First-principles data

Calculations on orthorhombic MgSe₂Zn (Cmmm) (1:1 superlattice) with HSE06 yield a calculated electronic band gap of 2.9 eV.